compound & symmetry & system & method & surface energy [J/m2] \\
\hline
Hf2SnC MAX phase & - & (10-11) surface & r2SCAN meta-GGA & 1.85 \\
CuMg2AlSe4 & Pmn21 & (010) surface & r²SCAN+rVV10 & 0.58 \\
Ge4Se9 & Pca21 & (102) surface & r²SCAN+rVV10 & 0.26 \\
Fe4Rh3 & C2/m & (11-1) surface & r2SCAN meta-GGA & 2.34 \\
CeAg2Si2 & I4/mmm & (110) surface & r2SCAN meta-GGA & 1.36 \\
Zr2Ti3Os & R-3m & (11-23) surface & r2SCAN meta-GGA & 2.19 \\
Y5Ir3 & P4/ncc & (102) surface & r2SCAN meta-GGA & 1.35 \\
Lu7Fe2Te2 & Imm2 & (031) surface, no spin & r2SCAN meta-GGA & 0.91 \\